r2SCAN gives HfGeSi2Te8 [P3m1] a volume of 66 Å^3/atom. PBEsol predicts that SiGe [Imm2] (+0.5% biaxial strain in the (010) plane) has a maximum distance from Si to its first-shell neighbors of 2.408 angstrom and a lattice strain Δd/d0 of the (010) planes of -0.232 %.